Calculated properties

According to DFT-r2SCAN, K2RuO3 [P6_3/m, No. 176] has a net magnetization of 0.00 Bohr magnetons per atom.
According to r2SCAN+U, BaNiCo2Cl8 [P-3] has a net magnetization of 0.33 Bohr magnetons per atom.